Calculated properties

| Formula | Space group | System | Theory | Remark | Result |
|---|---|---|---|---|---|
| Ir(111), with a quarter layer of O in fcc hollows (2×2) | - | Si atom (in Cl2Si; bonded to 2 Cl, and to O and Ir of the surface) of reacted SiHCl3 (split into Cl2Si (on Ir and O), H (on O) and Cl (on Ir)), coverage 0.98 per nm² | r²SCAN ΔSCF on r²SCAN+rVV10 geometries | not checked against measurements; other products may be lower | core-level Si 2p3/2 binding-energy shift (relative to Si bonded to H and 3 Cl in gaseous SiHCl3, after adding the adsorbate-free surface's work function) -2.45 eV; initial-state part of the Si 2p3/2 shift (relative to Si bonded to H and 3 Cl in gaseous SiHCl3, after adding the adsorbate-free surface's work function) 0.28 eV; final-state (screening) part of the Si 2p3/2 shift (relative to Si bonded to H and 3 Cl in gaseous SiHCl3, after adding the adsorbate-free surface's work function) -2.73 eV |
| transfer of one hydrogen atom from AlH(CH3)2* to the surface, leaving Al(CH3)2*, on Al/Sc-terminated Al3Sc(111) at an initial coverage of 16.4 Al* per nm² | - | slab cell with a surface area of 1.16 nm² | optB88-vdW//rev-vdW-DF2 | the same calculation in rev-vdW-DF2 missed its lab check on clean surfaces' barriers; the surface itself rearranges; the layer rearranges into a lower form than its reference; an adsorbed state may be short-lived; the barrier may be too high, as the path starts above the reactants' lowest state; counts from the reactant's rearranged layer | activation barrier from the adsorbed reactant 0.49 eV; reverse activation barrier from the separately adsorbed products 0.30 eV |
| ZnGaInO4 | #10 | oxygen monovacancy paired with a zinc monovacancy, with an ordered cation distribution, O site with local environment 2 Ga + 2 Zn, mean neighbour distance 1.99 Å, net spin moment 0 μB when the charge is +2 and 1 μB when it is +1, in a metastable geometry when it is +1 | DFT-r2SCAN | one charge is never the lowest (negative U); one charge would lose its carrier to a band; from an extrapolated curve; such values missed their lab check | relaxation energy (charge +1, from the geometry of charge +2) 0.97 eV; Huang Rhys factor (charge +1, from the geometry of charge +2) 44 |
| clean (0001) surface of ruthenium | - | intact adsorbed 3-hexyne, adsorption density 0.99 nm⁻² | r²SCAN on r²SCAN+rVV10 geometries | - | work function with the adsorbate 4.11 eV |
| hexagonal GeO2 | - | germanium monovacancy paired with a hydrogen interstitial, charge state -1 | DFT-r2SCAN | - | Bader charge of O (one atom 4.7 Å from the defect's centre) -1.27 e |
| one Ne atom on free-standing graphene with a six-atom hole (one ring) | - | TS geometry for crossing the membrane | rev-vdW-DF2 on r²SCAN+rVV10 geometries | - | size of the largest atomic moment that opposes the main one (in its PAW sphere) 0.53 μB; size of the largest atomic moment (in its PAW sphere) 0.53 μB |
| hydrogenated amorphous carbon (a-C:H) with 36% H (modelled as C96H54) | - | one H2 molecule, at one cell's lowest site, centred 2.67 Å from the nearest atom of the undisturbed glass, closest contact H to H 2.69 Å | r²SCAN on r²SCAN+rVV10 geometries | not checked against measurements; the glass is a bond-switching model | solution energy (from the free gas, negative if bound) -0.06 eV |
| Si(100)-(2×1), with one H on each dimer atom | - | etch step (*Si)2(*SiH)SiH + MeOH(g) → (*Si)2(*SiH)Si(OCH3) + H2(g) (MeOH replacing H), 1.18 nm² cell | transition-state theory on r²SCAN+rVV10 | this method missed its lab check on barriers | log10 of the rate of crossing the barrier in s⁻¹ (from the gas at 1 Torr, per free site, 25 °C) -17.1; log10 of the rate of crossing the barrier in s⁻¹ (from the gas at 1 Torr, per free site, 250 °C) -9.1; log10 of the rate of crossing the barrier in s⁻¹ (from the gas at 1 Torr, per free site, 600 °C) -4.7; log10 of the rate constant of crossing the barrier in s⁻¹ (from the adsorbed state, 25 °C) -11.0; log10 of the rate constant of crossing the barrier in s⁻¹ (from the adsorbed state, 250 °C) -1.4; log10 of the rate constant of crossing the barrier in s⁻¹ (from the adsorbed state, 600 °C) 3.7 |
| bare Cu(100) | - | ordered monolayer of the alkyne C14H26 (R-C≡CH → RCC* + ½ H2, R = dodecyl), 4.51 molecules per nm², 2 per cell | rev-vdW-DF2 | not checked against measurements | reaction energy per molecule (from the uncoated surface and the gas, negative if favourable) -1.96 eV; reaction energy per area (from the uncoated surface and the gas, negative if favourable) -8.8 eV/nm²; work function of the uncoated surface 4.81 eV |
| alpha-quartz SiO2 | #154 | germanium on the silicon site paired with an oxygen interstitial, charge -1, spin 1/2, about C1 symmetry, nucleus: Si with 5 O at 1.64 to 1.79 Å, 1.7 Å from the atom with the most spin | DFT-HSE06 | - | net spin on the atom (in its Voronoi cell) -0.015 electrons; net s spin on the atom (in its PAW sphere) -0.006 electrons; net p spin on the atom (in its PAW sphere) -0.008 electrons; net d spin on the atom (in its PAW sphere) -0.001 electrons |
| zinc-blende GeSi | - | rhenium on the silicon site, ordered structure, -1 charge state, defect concentration 1×10²⁰ cm⁻³, electron-phonon scattering neglected | PBEsol (partly with r²SCAN force constants) + T-matrix and Boltzmann transport | the same calculation in r2SCAN missed its lab check on dopants that give free carriers; the real, disordered material conducts heat much less well | mean phonon-defect scattering rate from the mass change alone (0.5 THz) 0.062 ns⁻¹; mean phonon-defect scattering rate from the mass change alone (1 THz) 1.5 ns⁻¹; mean phonon-defect scattering rate from the mass change alone (1.5 THz) 21 ns⁻¹; mean phonon-defect scattering rate from the mass change alone (2 THz) 180 ns⁻¹; mean phonon-defect scattering rate from the mass change alone (3 THz) 32 ns⁻¹; mean phonon-defect scattering rate from the mass change alone (4 THz) 33 ns⁻¹ |
| otherwise hydrogen-terminated Ge(001) 2x1 surface | - | reaction SiHCl3(g) → SiCl3* + H* (dissociative adsorption) at the two atoms of one dimer (bare Ge and bare Ge), in-plane supercell area 2.56 nm² | HSE06-D3(BJ)//r²SCAN+rVV10 with a ωB97M-V cluster correction | r2SCAN+rVV10 missed its lab check on barriers | activation barrier (from the adsorbed state) 0.78 eV; transition-state energy (relative to the separated reactants) 0.23 eV; reverse barrier 2.27 eV; overall barrier (largest rise from any state to a later one) 0.78 eV |
| delta-Ni2Al3 | P-3m1 | - | DFT-r2SCAN | not checked against measurements | electron-phonon coupling constant λ 0.135; transport electron-phonon coupling constant λ_tr (along a) 0.143; transport electron-phonon coupling constant λ_tr (along c) 0.127; logarithmic average phonon energy ω_log 28.1 meV |
| bare (-111) surface of monoclinic ZrO2 | - | reaction Zr* + Hhfac(g) → Zr(hfac)* + H* (on O) at a top Zr atom (originally bonded to 6 O), 1.33 nm² slab cell | HSE06-D3(BJ)//r²SCAN+rVV10 | not checked against measurements | reaction energy of the ligand's uptake -2.89 eV |
| Zn | #194 | slip by 1/3[1-100] on the (0001) plane | DFT-r2SCAN | - | slip vector length 1.504 Å |
| the reaction Me-amd* + N2H4* → HMe-amd* + NH2NH* on Rh(111) | - | HMe-amd: N,N'-dimethylacetamidine, Me-amd: N,N'-dimethylacetamidinate | harmonic transition-state theory on r²SCAN+rVV10//rev-vdW-DF2 | the same calculation in rev-vdW-DF2 missed its lab check on barriers; the slab's lower magnetic state isn't used | log10 of the forward rate constant in s⁻¹ (200 °C, per site at unit coverages) 7.1; log10 of the forward rate constant in s⁻¹ (300 °C, per site at unit coverages) 7.7; log10 of the forward rate constant in s⁻¹ (400 °C, per site at unit coverages) 8.1; log10 of the backward rate constant in s⁻¹ (300 °C, per site at unit coverages) 6.3 |
| a-TiO2 slab with 4.1 surface OH per nm² | - | reaction C6H6N* + H2O → aniline + OH* at a full inhibitor layer of aniline (bound by aniline + OH* → C6H6N* + H2O; 2.7 per nm²), in-plane cell area 1.46 nm² | rev-vdW-DF2//r²SCAN+rVV10 | r2SCAN+rVV10 missed its lab check on layers' densities and losses; a lower path may exist; one patch of a glass that a learned potential made | activation barrier (from the adsorbed state) 0.49 eV; transition-state energy (relative to the separated reactants) -0.08 eV |
| P63mc 4H-SiC with 1.56% substitution of Si by Sb (7.6×10²⁰ cm⁻³) | - | neutral dopants periodically arranged on hexagonal sites (4 C neighbors, symmetry 3m), undoped lattice constants from r2SCAN, SOC omitted | DFT-r2SCAN | not checked against measurements; another form is close in energy, and other methods may prefer it | dopant scattering potential for electrons (rms matrix element times cell volume, between states 1.18 Å⁻¹ apart and 0.00 eV from the band edge) 3 eV Å³ |
| ZnCdPt2 | #123 | - | r²SCAN + SOC + Boltzmann transport | the same calculation in r2SCAN missed its lab check | phonon-limited resistivity at 373 K (along a) 5.54 μΩ cm; phonon-limited resistivity at 373 K (along c) 4.01 μΩ cm; phonon-limited resistivity at 373 K (averaged over directions) 4.91 μΩ cm |
| gas-phase reaction Rh(tfac)3 + NH3 → Rh(NH2)(tfac)2 + Htfac | - | tfac: trifluoroacetylacetonato | r²SCAN-D4//PBE0-D3(BJ) | not checked against measurements | reaction enthalpy at 298 K 162.5 kJ/mol |
| half-monolayer (2×1) phase of O in triply coordinated sites on Mo(110) | - | surface Mo atom (bonded to O and 10 Mo, and to C of the adsorbate; 1.1 Å below the adsorbate-free surface's top heavy atom) beside intact adsorbed 3-hexyne, adsorption density 0.89 nm⁻² | RPBE ΔSCF on r²SCAN+rVV10 geometries | its lab check passed, but had no case like this; a bond of the surface opens | core-level Mo 3d5/2 binding energy (from the Fermi level, calibrated to one measured line) 228.18 eV; core-level Mo 3d5/2 binding-energy shift (relative to the substrate's own line) 0.29 eV |
| amorphous HfO2 with 6.7 OH per nm² | - | reaction O-H* + HfCp(OMe)3 → O-Hf(OMe)3* + CpH (HfCp(OMe)3 = (cyclopentadienyl)trimethoxohafnium) at a full inhibitor layer of bis(dimethylamino)dimethylsilane (bound by SiMe2(NMe2)2 + H* → SiC4H12N* + C2H7N; 1.7 per nm²), less one molecule per cell,, 1.19 nm² cell | r²SCAN+rVV10 | not checked against measurements; a higher saddle may lie on the way; one patch of a glass that a learned potential made | transition-state energy (relative to the separated reactants) -0.70 eV; activation barrier (from the adsorbed state) 1.34 eV; shift of the transition-state energy by the inhibitor (inhibited less uninhibited surface, each at its best site) 0.96 eV |
| Si2N2O | Cmc21 | O on N's site next to a vacancy of Si, in its lowest form at each charge | DFT-r2SCAN | the supercell may bias an open shell's anisotropy; not checked against measurements | lowest principal value of the elastic dipole (positive if it expands the crystal) (charge 0) -30.9 eV; middle principal value of the elastic dipole (positive if it expands the crystal) (charge 0) -4.2 eV; highest principal value of the elastic dipole (positive if it expands the crystal) (charge 0) 4.8 eV |
| zinc-blende InAs | - | aluminum on the indium site, 1 × 10²⁰ neutral defects per cubic centimeter | r²SCAN + T-matrix and Boltzmann transport | this method missed its lab check; the host's gap nearly or wholly closes in this functional | lattice thermal conductivity at 300 K (free paths limited by boundaries to 20 nm) 2.91 W/(m K); lattice thermal conductivity at 300 K (free paths limited by boundaries to 100 nm) 6.11 W/(m K); lattice thermal conductivity at 300 K (free paths limited by boundaries to 1000 nm) 12.2 W/(m K) |